Within HSE06+D3, a sheet of InSbSe3 [Cmc21] (1 layer) is found to have an energy of cleavage of 0.21 J m-2.